First-principles data

We ran EAM (force field) on PtAu (space group P4/mmm) (1 + 1 superlattice) and found that its average volume per atom is 17.0 A^3/atom. We ran PBE on ZrNbCN (space group P4mm, #99) ((4,4) superlattice) and found that its average volume per atom is 11.8 A^3/atom.